Within PET-MAD-S 1.6 (machine-learned potential), the (110) surface of chalcopyrite CuBSe2 (space group I-42d) (9.3 Å film) is found to have a surface energy of 0.3 J/m².